Calculated properties

r²SCAN run on half-Heusler HfCoBi (F-43m), substitutional iron impurity at the cobalt site, 1 of 8 replaced finished: calculated widest gap near the Fermi level = 0.551 eV, calculated gap between filled and empty levels = 0.000 eV
r²SCAN run on ordered Ge₀.₂₅Si₀.₇₅(001) surface (C2/m), H-capped slab of thickness 13.4 Å finished: calculated smallest direct gap = 1.399 eV
GGA-PBEsol run on Ge2SSe, neutral S-on-Ge antisite (next to 1 S and 2 Se) in a sheet, 32-atom cell finished: height between the outermost atoms = 2.686 Å, mean outward shift of the defect site's first shell of neighbours = -0.015 Å, largest shift of a host atom = 0.499 Å
GGA-PBEsol run on SnCdTe2 (R-3m), (11-20) surface, 4.4 Å film finished: mean distance to the nearest neighbour = 2.810 Å, distance between the film's outermost nuclei = 2.490 Å, shortest distance between two atoms = 2.782 Å
MACE-MPA-0+D3(BJ) (machine-learned potential) run on rock-salt MgSe (Fm-3m), (110) surface, 7.8 Å film finished: surface energy = 0.88 J/m²
GGA-PBE run on InGa₅As₂PSb₃ (Cm) finished: energy of mixing from InGa5As3Sb3 and InGa5P3Sb3 in the Cm structure = 3.372 meV/atom
GGA-PBEsol run on InGa₂P₃(11-20) surface (P3m1), 7.9 Å thick layer finished: mean distance to the nearest neighbour = 2.362 Å, distance between the film's outermost nuclei = 6.779 Å, shortest distance between two atoms = 2.315 Å
r2SCAN+D3(BJ) run on In2SeS (R3m) (remark: doubtful: it includes the strain energy of another functional's geometry) finished: energy of formation = -0.71 eV per atom